First-principles data

At the LDA on r2SCAN+rVV10 geometries level, a free-standing (001) film of 6 cation layers cut from monoclinic (P21/c) Hf0.5Zr0.5O2 (Hf and Zr in alternate planes, 2×1 cell, bare, doped with 1 Ce for Hf per 53 Å² cell, dopants in the outermost cation layer at the face with the lower vacuum level before doping) (remark: the same calculation in r2SCAN+rVV10 missed its lab check) shows a Ce segregation energy relative to the film centre, negative when favourable of -1.003 eV per Ce.
At the one-shot HSE06 on r2SCAN+rVV10 orbitals and geometries level, a freestanding (1̄11)-oriented monoclinic ZrO₂ (P21/c) thin film with a thickness of 6 cation layers (bare, doped with 1 Ce for Zr per 44 Å² cell, dopants in the second cation layer) (remark: the same calculation in r2SCAN+rVV10 missed its lab check) shows a Ce segregation energy relative to the film centre, negative when favourable of -0.018 eV per Ce.